Simulation summary

According to MVS, an AgCa2(110) slab (#62) (3.5 Å film) (remark: doubtful) has an average DOS within approximately ±0.2 eV of the Fermi level of 0.755 states/eV per atom.